Calculated properties

formula & symmetry & method & density of states within about 0.4 eV of the Fermi energy [states/eV per atom] \\
\hline
ZrYB4 & No. 191 & OFR2 & 0.238 \\